First-principles data

Within r2SCAN+rVV10, an atomically thin sheet of monoclinic Mo2WSe3Te3 in Cm, #8 (number of layers: 2) (remark: doubtful) is found to have an EA of 3.58 eV.

Within SevenNet-l3i5 (machine-learned potential), a neutral vacancy on the N sublattice (site 3 of 3) in orthorhombic Zr3HfN2 in Cmmm, #65 (24-atom supercell, referenced to the pure elements) is found to have a ΔEf of 3.55 eV.

trigonal PtCo2Fe3 in P-3m1, #164 was studied in SevenNet-l3i5 (machine-learned potential), where its mean atomic volume equals 12.1 Å3/atom.

Within DFT-HSE06, Heusler InPd2Ti (110) (d_slab = 9.0 Å) is found to have a calculated band gap Eg of 0.00 eV.

An O substitutional on F (site 1 of 3) in triclinic ZnK3F6 in P-1, #2 (on 1 of 18 sublattice sites) was studied in DFT-r2SCAN, where its substitution energy equals 2.23 eV.

Within DFT-PBEsol, Pd substituting for Mg in Mg2C in Fm-3m (6.25% Pd) (remark: doubtful) is found to have a net μ_spin per cell of 0.248 Bohr magnetons and a largest local magnetic moment (spin contribution) of 0.052 Bohr magnetons.

Ga substituting for Zn in BeZnTe2 in I-42d (1 in 8) was studied in DFT-HSE06 (remark: doubtful: it includes the strain energy of another functional's geometry), where its substitution energy equals 1.47 eV.

Within DFT-r2SCAN, a neutral vacancy on the Ti sublattice in tetragonal Al6CrTi in P4/mmm, #123 (32 atoms/cell) is found to have an avg. 1NN radial relaxation around the defect (+ outward, − inward) of -0.015 Å and a largest displacement magnitude among host-lattice atoms of 0.114 Å.